Simulation summary

With PBEsol, we obtain for the band of the O-H stretch of weakly hydrogen-bonded OH bonded to Hf and Si (one mode per cell) at the reacting site after the step Al-O-H* + HfCl4 → Al-O-HfCl3* + HCl (earlier: AlMe3 monomer binds at O-H and loses Me as CH4, then H2O replaces the grafted group's Me with OH, releasing CH4 (twice)) on low-cristobalite SiO$_2$(101) (single-silanol coverage: 4.9 nm⁻²) (cell area 1.6 nm²) (remark: not checked against measurements; the product may have lower forms; rough, from few k-points) an in-plane IR intensity per cell (x + y) of 820 km/mol. With r2SCAN+rVV10, we obtain for the band of the C-H stretch of CH bonded to two C (5 modes per cell) at the reacting site after the step N-H* + SiPh(OMe)3 → N-SiPh(OMe)2* + MeOH on β-Si$_3$N$_4$(0001) with 6.0 NH$_2$/nm² and 6.0 NH/nm² (cell area 1.5 nm²) (remark: not checked against measurements; the product may have lower forms) an absolute IR intensity A per cell (E-field perpendicular to the surface) of 5.2 km/mol. With rev-vdW-DF2, we obtain for the band of the Si-H stretch of SiH bonded to two Ge and Si (one mode per cell) at the reacting site after the step SiH3CH3(g) → SiH2CH3* + H* (at the two atoms of one dimer (bare Si and bare Si)) on bare Si$_{0.5}$Ge$_{0.5}$(001)-2×1 (cell area 2.5 nm²) (remark: not checked against measurements; the product may have lower forms) an absolute IR intensity A per cell (E-field perpendicular to the surface) of 13 km/mol. Calculations on the band of the bend of CH bonded to two C (the 2nd highest in wavenumber of 3 such; one mode per cell) at the reacting site after the step aniline → NHPh* + H* (aniline dissociates at a bond to H) on clean Co(0001) surface (cell area 0.8 nm²) with PBEsol (remark: not checked against measurements; the product may have lower forms) yield an absolute IR intensity A per cell (E-field perpendicular to the surface) of 0.1 km/mol. With r2SCAN+rVV10, we obtain for the band of the antisymmetric deformation of CH3 bonded to Si (the lower in wavenumber of 2 such; one mode per cell) at the reacting site after the step SiMe3* → SiMe2* + Me* (earlier: SiMe3(NMe2) dissociates at its bond to NMe2) on clean Ru(0001) surface (cell area 1.0 nm²) (remark: not checked against measurements; the product may have lower forms) an absolute IR intensity A per cell (E-field perpendicular to the surface) of 0.1 km/mol. Calculations on the band of the skeletal bend at Si bonded to C, two O and Si (mixed with the skeletal bend at CH2 bonded to two C; the lower in wavenumber of 2 such; one mode per cell) at the reacting site after the step Si-H* + Si(nPr)(OMe)3 → Si-Si(nPr)(OMe)2* + MeOH on Si(100)-(2×1) with the dangling bond of each dimer atom saturated by H (cell area 1.2 nm²) with rev-vdW-DF2 (remark: not checked against measurements; the product may have lower forms; less sure, as it couples to atoms that were held) yield an absolute IR intensity A per cell (E-field perpendicular to the surface) of 0.0 km/mol. With rev-vdW-DF2, we obtain for the band of the symmetric C-H stretch of CH3 bonded to Si (3 modes per cell) at the reacting site after the step SiMe3(NMe2) → SiMe3* + NMe2* on bare Rh(111) (1.0 nm² cell) (remark: not checked against measurements; the product may have lower forms) an absolute IR intensity A per cell (E-field perpendicular to the surface) of 10 km/mol. Calculations on the band of the rock of CH3 bonded to C (mixed with the C-C stretch of CH3 bonded to C; the lower in wavenumber of 2 such; one mode per cell) at the reacting site before the step O-SiH2(NEt2)* + H2O → O-SiH2(OH)* + HNEt2 (earlier: SiH2(NEt2)2 binds at O-H and loses NEt2 as HNEt2) on a-InGaZnO$_4$ with 6.9 surface OH sites per nm² (cell area 1.2 nm²) with r2SCAN+rVV10 (remark: not checked against measurements; one small patch, and a learned potential made the glass) yield an absolute IR intensity A per cell (E-field perpendicular to the surface) of 0.3 km/mol. Calculations on the band of the rock of BH2 bonded to two Ge (mixed with the bend of GeH bonded to B and two Ge; one mode per cell) at the reacting site after the step BH3(g) → BH2* + H* (at the two atoms of one dimer (bare Ge and bare Ge)) on clean Ge(001)-2×1 (2.6 nm² cell) with r2SCAN+rVV10 (remark: not checked against measurements; other bonds also changed, which the equation doesn't show; the product may have lower forms) yield an absolute IR intensity A per cell (E-field perpendicular to the surface) of 0.0 km/mol. With rev-vdW-DF2, we obtain for the band of the rock of SH2 bonded to Zn (mixed with the wag of SH2 bonded to Zn; 3 modes per cell) at the reacting site before the step S-H* + SiMe3(NMe2) → S-SiMe3* + HNMe2 on ZnS(110) (B3 structure) with a partially dissociated H$_2$S layer (1:1 with surface Zn, one-third present as SH + H) (cell area 1.2 nm²) (remark: not checked against measurements) an absolute IR intensity A per cell (E-field perpendicular to the surface) of 2.6 km/mol. With PBEsol, we obtain for the band of the N-H stretch of weakly hydrogen-bonded NH bonded to Al and Hf (one mode per cell) at the reacting site after the step N-H* + Hf(NEtMe)4 → N-Hf(NEtMe)3* + HNEtMe on AlN(10-10), with one NH2 on each top Al and one H on each top N (0.9 nm² cell) (remark: not checked against measurements; the product may have lower forms) an absolute IR intensity A per cell (E-field perpendicular to the surface) of 0.3 km/mol. With rev-vdW-DF2, we obtain for the band of the twist of CH2 bonded to C and Ru (mixed with the rock of CH2 bonded to C and Ru; the higher in wavenumber of 2 such; one mode per cell) at the reacting site after the step Ru(dmbd)(CO)3 → Ru(dmbd)(CO)2* + CO* (dmbd = 2,3-dimethylbutadiene) on bare Al(111) (1.1 nm² cell) (remark: not checked against measurements; the product may have lower forms) an absolute IR intensity A per cell (E-field perpendicular to the surface) of 0.0 km/mol. Calculations on the band of the Hf-F stretch of F bonded to Hf and Mo (mixed with the skeletal bend at Mo bonded to five F and two O; Hf-O stretch of OH bonded to two Hf; the lower in wavenumber of 2 such; one mode per cell) at the reacting site before the step O-MoF5* + H2O → O-MoF4(OH)* + HF (earlier: MoF6 binds at O-H and loses F as HF) on hydroxylated m-HfO$_2$($\bar{1}$11) with 2.3 terminal and 2.3 bridging OH groups per nm² (cell area 1.3 nm²) with r2SCAN+rVV10 (remark: not checked against measurements; other bonds also changed, which the equation doesn't show; less sure, as it couples to atoms that were held) yield an absolute IR intensity A per cell (E-field perpendicular to the surface) of 3.4 km/mol. With r2SCAN+rVV10, we obtain for the band of the bend of OH bonded to Hf and two La (the 4th highest in wavenumber of 4 such; one mode per cell) at the reacting site after the step O-HfCl3* + H2O → O-HfCl2(OH)* + HCl (earlier: HfCl4 binds at O-H and loses Cl as HCl) on hydroxylated h-La$_2$O$_3$(0001) (10.0 OH nm⁻²) (cell area 1.2 nm²) (remark: not checked against measurements; one of several forms of this termination; the product may have lower forms; less sure, as it couples to atoms that were held) an absolute IR intensity A per cell (E-field perpendicular to the surface) of 4.9 km/mol. With PBEsol, we obtain for the band of the Si-Si stretch of SiH bonded to two Cl and Si (mixed with the symmetric Si-Cl stretch of Cl bonded to Si; motion of the slab's own bonds; one mode per cell) at the reacting site after the step SiH2Cl2(g) → SiHCl2* + H* (at the two atoms of one dimer (bare Si and bare Si)) on bare Si$_{0.75}$Ge$_{0.25}$(001)-2×1 (cell area 2.4 nm²) (remark: not checked against measurements; the product may have lower forms; rough, from few k-points) an in-plane IR intensity per cell (x + y) of 3.8 km/mol.